Computed values

| compound | symmetry | method | ρλ along the worst axis [×10⁻¹⁶ Ω m²] |
|---|---|---|---|
| Au₅AgPd₆ | No. 65 | r²SCAN | 11.8 |
| CoCr₂V₈ | No. 12 | r²SCAN | 11.9 |
| Y5CoAg2 | Pbam | r²SCAN | 52.6 |
| Pd₁₄NbTi | No. 123 | r²SCAN | 14.5 |